First-principles data

When LaMoO4(123) [I4_1/a, no. 88] is calculated with DFT (r2SCAN), the surface energy is 0.95 J/m².

When GeO4Sn [Cmmm, no. 65] is calculated with hybrid DFT (HSE06), the net magnetic moment μ is 0.00 μB per atom.

When A15 Mo3Os(221) [Pm-3n, no. 223] is calculated with DFT (r2SCAN), the work function φ is 4.28 eV.

When AuRh2 [P-3m1, no. 164] is calculated with Eliashberg theory (on r2SCAN's linear response, with PBEsol's spin-orbit correction), the λep⟨(ħω)²⟩ in r²SCAN, including any correction for spin–orbit coupling is 125 meV² and the Allen-Dynes logarithmic average frequency ωln (r2SCAN, any SOC correction included) is 16.7 meV.

We ran DFT (r2SCAN) on In5Ir [I4/mcm, no. 140] and found that its heat of formation is -0.18 eV/atom.

We ran r2SCAN+rVV10, from the optical spectrum on hafnium digermanide [Cmcm, no. 63] and found that its Drude plasma frequency is 3.89 eV.

We ran DFT (r2SCAN) on Nb3O10Sr4 [I4/mmm, no. 139] and found that its √⟨v_F²⟩ is 5.24 10⁵ m/s, its plasma frequency along the a axis is 4.24 eV, its ħω_p,b is 4.24 eV and its plasma frequency ωp along c is 1.42 eV.

When O20Sn7Ti3 [Cmmm, no. 65] is calculated with Boltzmann equation in r2SCAN, the off-diagonal fraction κOD/κL at room temperature (BTE, r2SCAN) is 5.13 %, the κL anisotropy (max/min) at room temperature from the r²SCAN phonon BTE is 1.28, the 300 K lattice thermal conductivity (LTC) in the lowest-κ direction from r2SCAN Boltzmann transport calculations is 14.61 W/(m K), the average phonon broadening relative to mode frequency at room temperature from the BTE with the r2SCAN functional is 1.45 %, the κl,avg (300 K, phonon BTE, r2SCAN) is 16.26 W/(m K) and the r2SCAN orientationally averaged lattice thermal conductivity κ_lat for 20 nm grains at room temperature is 5.65 W/(m K).

We ran Boltzmann equation in r2SCAN on AlGa2N3 [Cmc2_1, no. 36] (temperature: 300, grain: 20) and found that its κl,avg (300 K, phonon BTE, r2SCAN) is 118.27 W/(m K), its 300 K lattice thermal conductivity (LTC) in the lowest-κ direction from r2SCAN Boltzmann transport calculations is 111.56 W/(m K), its κL anisotropy (max/min) at room temperature from the r²SCAN phonon BTE is 1.10, its average phonon broadening relative to mode frequency at room temperature from the BTE with the r2SCAN functional is 0.33 %, its off-diagonal fraction κOD/κL at room temperature (BTE, r2SCAN) is 0.11 % and its r2SCAN orientationally averaged lattice thermal conductivity κ_lat for 20 nm grains at room temperature is 9.94 W/(m K).

We ran DFT (r2SCAN) on chalcopyrite zinc silicon arsenide (remark: without LO-TO splitting) and found that its top zone-centre optical mode is 396 cm^-1.

When chalcopyrite copper aluminum disulfide is calculated with Boltzmann equation in r2SCAN, the off-diagonal fraction κOD/κL at room temperature (BTE, r2SCAN) is 1.83 %, the κL anisotropy (max/min) at room temperature from the r²SCAN phonon BTE is 1.03, the 300 K lattice thermal conductivity (LTC) in the lowest-κ direction from r2SCAN Boltzmann transport calculations is 6.85 W/(m K), the average phonon broadening relative to mode frequency at room temperature from the BTE with the r2SCAN functional is 2.39 % and the r2SCAN direction-averaged lattice thermal conductivity κL at room temperature is 6.96 W/(m K).

When BaHfO9Si3 [P-6c2, no. 188] (temperature: 300) is calculated with hybrid DFT (HSE06), the phonon thermal conductivity in the direction of highest conductivity at room temperature from HSE06 Boltzmann transport calculations is 3.52 W/(m K), the isotopically pure mean κL at room temperature (HSE06, BTE) is 2.61 W/(m K), the 4ph share of the total scattering rate of heat-carrying phonons at room temperature (HSE06 phonon BTE) is 7.4 %, the Λ at κ_cum/κL = 0.5 (HSE06 phonon BTE, 300 K) is 26.3 nm, the phonon thermal conductivity along a at room temperature from the BTE with HSE06 force constants is 2.15 W/(m K) and the HSE06 phonon thermal conductivity in the b direction at room temperature from Boltzmann transport theory is 2.15 W/(m K).

We ran Boltzmann equation in r2SCAN on AlSbTeZn [R3m, no. 160] and found that its off-diagonal fraction κOD/κL at room temperature (BTE, r2SCAN) is 0.26 %, its κL anisotropy (max/min) at room temperature from the r²SCAN phonon BTE is 1.12, its 300 K lattice thermal conductivity (LTC) in the lowest-κ direction from r2SCAN Boltzmann transport calculations is 14.38 W/(m K), its average phonon broadening relative to mode frequency at room temperature from the BTE with the r2SCAN functional is 0.66 % and its r2SCAN direction-averaged lattice thermal conductivity κL at room temperature is 15.5 W/(m K).

When α-manganese dioxide (temperature: 300) is calculated with r2SCAN+U (remark: without scattering by spins), the lattice thermal conductivity along the most conductive direction at room temperature (BTE, r2SCAN+U) is 108.89 W/(m K), the average κL at room temperature without isotope scattering (r2SCAN+U, phonon BTE) is 60.63 W/(m K), the κph,a (300 K, r2SCAN+U BTE) is 36.38 W/(m K), the b-axis lattice thermal conductivity κl at room temperature from Boltzmann transport theory at the r²SCAN+U level is 36.38 W/(m K) and the lattice thermal conductivity along the c axis at room temperature (BTE, r2SCAN+U) is 108.89 W/(m K). Experiment gives it a thermal conductivity of 0.65 W/(m K) (α, 300 K, n-type, hydrothermally synthesized sample).

When Bi3O7Sr [Pnma, no. 62] is calculated with r2SCAN, from the Fermi surface, the ⟨ħω_p⟩ is 1.41 eV.

When Re2V13 [P-1, no. 2] is calculated with DFT (r2SCAN), the Ep,mid/Ep,max of the three principal plasma energies is 0.94, the fraction of incident solar radiation absorbed by a flat surface is 37 %, the visible light transmission (VLT) at 200 nm film thickness is 0.00 %, the negative of the ratio of the real to the imaginary part of the permittivity at 555 nm is 0.00, the reflectivity R(λ = 555 nm) is 55 % and the reflectance difference between polarizations at 555 nm is 1 points.